{"compound": "MgZrZnSn", "space_group": "#47", "method": "DFT-PBEsol", "E_f [eV atom⁻¹]": -0.35}
{"compound": "MgZn5TeSSe4", "space_group": "#8", "method": "r²SCAN+D3(BJ)", "remark": "doubtful: it includes the strain energy of another functional's geometry", "E_f [eV atom⁻¹]": -0.86}